## TiPt5P [P4/mmm], +2.25% shear strain between [110] and [001]
hybrid DFT (HSE06) results
lowest optical phonon at the zone centre (negative if imaginary): 71.35 cm⁻¹

## NaCs3Se [No. 221]
SOGGA results
lowest optical phonon at the zone centre (negative if imaginary): 22.25 cm⁻¹
birefringence (extraordinary less ordinary index): 0.000

## PtLaP [No. 187]
PET-OMAD-S (machine-learned potential) results
lowest optical phonon at the zone centre (negative if imaginary): 93.11 cm⁻¹

## NiVZrSi3 [No. 38]
DFT (PBEsol) results
lowest optical phonon at the zone centre (negative if imaginary): 117.0 cm⁻¹

## ZrTe2 [No. 166], +2.4% uniaxial strain along [11-20]
HSE06+D3(BJ) results
lowest optical phonon at the zone centre (negative if imaginary): 104.8 cm⁻¹

## Ir3Nb [No. 221], +2% uniaxial strain along [111]
PET-OMAD-S (machine-learned potential) results
lowest optical phonon at the zone centre (negative if imaginary): 125.4 cm⁻¹

## ordered In0.25Ga0.75P0.25Sb0.75 [No. 25]
DFT (PBEsol) results
lowest optical phonon at the zone centre (negative if imaginary): 35.44 cm⁻¹

## ordered Hf0.75Ti0.25P [No. 156], at 7.5 GPa
DFT (PBEsol) results
lowest optical phonon at the zone centre (negative if imaginary): 97.24 cm⁻¹

## AlZn3 [No. 166]
hybrid DFT (HSE06) results
lowest optical phonon at the zone centre (negative if imaginary): 67.79 cm⁻¹

## Ni2CuW [No. 119]
hybrid DFT (HSE06) results
lowest optical phonon at the zone centre (negative if imaginary): 168.4 cm⁻¹

## In2ZnSeS3 [No. 8]
DFT (r2SCAN) results
lowest optical phonon at the zone centre (negative if imaginary): 74.08 cm⁻¹
mean electronic relative permittivity: 5.805
long-wavelength refractive index (mean over directions): 2.409

## Zr3SnO [Pm-3m]
DFT (r2SCAN) results
lowest optical phonon at the zone centre (negative if imaginary): 54.57 cm⁻¹

## SnSe2O6 [No. 14], +2.4% biaxial strain in the (100) plane
DFT (PBEsol) results
lowest optical phonon at the zone centre (negative if imaginary): 15.34 cm⁻¹

## In6P5As [No. 115]
DFT (r2SCAN) results
lowest optical phonon at the zone centre (negative if imaginary): 45.25 cm⁻¹
mean lattice thermal conductivity at 300 K: 35.71 W/(m K)
lattice thermal conductivity across the c axis at 300 K: 39.08 W/(m K)
mean lattice thermal conductivity at 300 K with a single isotope of each element: 35.86 W/(m K)

## Cu2ZnHfS2Te2 [Fmm2], at 4 GPa
DFT (PBEsol) results
lowest optical phonon at the zone centre (negative if imaginary): -48.64 cm⁻¹

## ordered Sr2SBr0.5Cl1.5 [No. 8]
PET-MAD-S 1.6 (machine-learned potential) results
lowest optical phonon at the zone centre (negative if imaginary): 63.62 cm⁻¹

## MgAl2SiO6 [R-3]
DFT (r2SCAN) results
lowest optical phonon at the zone centre (negative if imaginary): 249.1 cm⁻¹
mean electronic relative permittivity: 3.000
long-wavelength refractive index (mean over directions): 1.732
birefringence (extraordinary less ordinary index): 0.001

## MgCd2S2Te [P3m1], +4.5% biaxial strain in the (0001) plane, other dimensions held
DFT (PBEsol) results
lowest optical phonon at the zone centre (negative if imaginary): 38.39 cm⁻¹

## SnZnPbTe3 [No. 44]
DFT (r2SCAN) results
lowest optical phonon at the zone centre (negative if imaginary): -93.57 cm⁻¹

## ordered ZnS0.25Se0.25Te0.5 [No. 8], -1.5% uniaxial strain along [010]
DFT (PBEsol) results
lowest optical phonon at the zone centre (negative if imaginary): 45.75 cm⁻¹

## GaPS2Se2 [No. 5]
DFT-LDA results
lowest optical phonon at the zone centre (negative if imaginary): 54.69 cm⁻¹

## AgKSe [No. 129], +1.8% shear strain between [001] and [110]
hybrid DFT (HSE06) results
lowest optical phonon at the zone centre (negative if imaginary): 50.57 cm⁻¹

## CuRhTe4 [No. 10], at 4 GPa
hybrid DFT (HSE06) results
lowest optical phonon at the zone centre (negative if imaginary): 71.20 cm⁻¹

## Ni3Al2As [No. 166]
DFT (PBEsol) results
lowest optical phonon at the zone centre (negative if imaginary): -110.7 cm⁻¹